Computed values

Compound, Symmetry, Case, Theory, Remark, Result, expt.
MoZn6, Fm-3m, -, r2SCAN, -, density of states within about 0.2 eV of the Fermi energy 0.617 states/eV per atom, -
Ta2NbRu, P4/mmm, "-2.25% (100) biaxial strain, out-of-plane dimension fixed", PBEsol, -, density of states within about 0.2 eV of the Fermi energy 0.494 states/eV per atom; avg. Fermi velocity v_F 5.753 10⁵ m/s; ΔE vs. the undeformed cell 28.76 meV atom⁻¹; mean in-plane stress (negative in compression) -13.39 GPa, -
Ti3Mo3Au2, R32, -, MS-PBEl, -, density of states within about 0.2 eV of the Fermi energy 0.973 states/eV per atom, -
MgPt4AgSb, P4/mmm, -, HSE12+SOC, -, density of states within about 0.2 eV of the Fermi energy 0.166 states/eV per atom, -
TaNb2Mn, Immm, -, WC, -, density of states within about 0.2 eV of the Fermi energy 0.627 states/eV per atom; avg. Fermi velocity v_F 5.025 10⁵ m/s, -
TiWRu2, Cmcm, -, HISS, -, density of states within about 0.2 eV of the Fermi energy 0.554 states/eV per atom, -
rock salt hafnium(III) nitride, -, uniaxially strained by -2.4% along [111], PBEsol+SOC, -, "density of states within about 0.2 eV of the Fermi energy 0.286 states/eV per atom; avg. Fermi velocity v_F 11.01 10⁵ m/s; ΔE vs. the undeformed cell 7.065 meV atom⁻¹; σ (uniaxial, tension positive) -8.283 GPa", -
ordered GaP0.25Sb0.75, Cm, -2.4% isotropic strain within the (001) plane, r2SCAN, -, density of states within about 0.2 eV of the Fermi energy 0.015 states/eV per atom; ΔE vs. the undeformed cell 11.59 meV atom⁻¹; mean in-plane stress (negative in compression) -3.021 GPa, -
TaNbCu3Ru3, P4mm, -, r2SCAN, -, density of states within about 0.2 eV of the Fermi energy 0.675 states/eV per atom, -
WVC, P-3m1, -, r2SCAN, -, "density of states within about 0.2 eV of the Fermi energy 0.457 states/eV per atom; direction-averaged ω_p 5.228 eV; ħω_p,ab 4.999 eV; ħω_p,c 5.658 eV; direction-averaged ρλ 9.832 10⁻¹⁶ Ω m²; ρλ perpendicular to the c-axis 10.36 10⁻¹⁶ Ω m²", -
ScBiS2, C2/c, -, WC, -, density of states within about 0.2 eV of the Fermi energy 0.134 states/eV per atom, -
Ti3Ir2Si3, P-62m, on the lattice of Ti3Ir2Ge3, LDA+SOC, -, density of states within about 0.2 eV of the Fermi energy 0.757 states/eV per atom, -
MgHfCu2, P4/mmm, -, LDA, -, density of states within about 0.2 eV of the Fermi energy 0.658 states/eV per atom; avg. Fermi velocity v_F 4.542 10⁵ m/s, -
Nb3Mo2Co, P4/mmm, -, r2SCAN, -, density of states within about 0.2 eV of the Fermi energy 0.850 states/eV per atom, -
Y2InC, R-3m, -, LAK, -, density of states within about 0.2 eV of the Fermi energy 0.517 states/eV per atom; avg. Fermi velocity v_F 3.403 10⁵ m/s, -
Ba4C3F, Pm-3m, -, LDA, -, density of states within about 0.2 eV of the Fermi energy 1.338 states/eV per atom, -
ordered Mg0.25Cd0.75, Pm-3m, -, PBEsol, -, density of states within about 0.2 eV of the Fermi energy 0.368 states/eV per atom; avg. Fermi velocity v_F 12.45 10⁵ m/s; isotropic shear modulus μ (Hill approximation) 12.27 GPa; polycrystalline Young's modulus (Hill) 34.34 GPa; elastic stiffness coefficient c11 80.49 GPa; elastic stiffness coefficient c12 45.39 GPa, Mg0.25Cd0.75 (P63/mmc): shear modulus = 11 GPa (Voigt average from measured stiffnesses)
Au, Fm-3m, -, N12, -, density of states within about 0.2 eV of the Fermi energy 0.279 states/eV per atom; avg. Fermi velocity v_F 13.73 10⁵ m/s; direction-averaged ω_p 8.958 eV; direction-averaged ρλ 8.530 10⁻¹⁶ Ω m², "plasma energy = 9 eV (Drude, interband term separate)"
RuCu, Pmma, -, HSE06, doubtful, density of states within about 0.2 eV of the Fermi energy 0.491 states/eV per atom; avg. Fermi velocity v_F 4.957 10⁵ m/s, -
VRu2, Immm, -0.8% isotropic strain within the (100) plane, WC, -, density of states within about 0.2 eV of the Fermi energy 1.420 states/eV per atom; avg. Fermi velocity v_F 3.259 10⁵ m/s, -
CoPtSe4, P2/m, +3% uniaxial strain along [010], LDA, -, density of states within about 0.2 eV of the Fermi energy 0.355 states/eV per atom, -
PtAg3Zn4, P4/mmm, -, HISS+SOC, -, density of states within about 0.2 eV of the Fermi energy 0.211 states/eV per atom, -
rock salt hafnium(IV) carbide, Fm-3m, -, r2SCAN, -, density of states within about 0.2 eV of the Fermi energy 0.121 states/eV per atom, -
CaNi2AgZn2, P-3m1, -, AM05, -, density of states within about 0.2 eV of the Fermi energy 0.502 states/eV per atom, -
Sn3PbSi, R3m, in the unit cell of Sn3GeSi, r²SCAN+SOC, -, density of states within about 0.2 eV of the Fermi energy 0.073 states/eV per atom, -
CaZnSn, F-43m, -, r2SCAN, -, density of states within about 0.2 eV of the Fermi energy 0.107 states/eV per atom; direction-averaged ω_p 1.821 eV; direction-averaged ρλ 81.53 10⁻¹⁶ Ω m², -
SrCaAuGa, R3m, -, r²SCAN+rVV10, -, density of states within about 0.2 eV of the Fermi energy 0.680 states/eV per atom; avg. Fermi velocity v_F 4.464 10⁵ m/s, -
Mg2ScAg, F-43m, -, vdW-DF3-opt1, -, density of states within about 0.2 eV of the Fermi energy 0.613 states/eV per atom; avg. Fermi velocity v_F 3.988 10⁵ m/s, -
BaCrF6, R-3m, +0.5% biaxial strain in the (0001) plane, r²SCAN+rVV10, "doubtful: the run may have ended in a false, metastable or unconverged electronic or spin state", density of states within about 0.2 eV of the Fermi energy 0.632 states/eV per atom; spin polarisation in the vicinity of the Fermi level 100 %, -
Mo3Rh2Co, P-6m2, at p = 4 GPa, SCAN, -, density of states within about 0.2 eV of the Fermi energy 0.914 states/eV per atom; spin polarisation in the vicinity of the Fermi level -5.61 %; maximum atom-resolved spin moment 1.217 μB, -
MgPd5, Cmmm, -, r2SCAN, -, density of states within about 0.2 eV of the Fermi energy 0.963 states/eV per atom, -
W2Ti2Si3Ge, Pm, -, HSE06, -, density of states within about 0.2 eV of the Fermi energy 0.404 states/eV per atom, -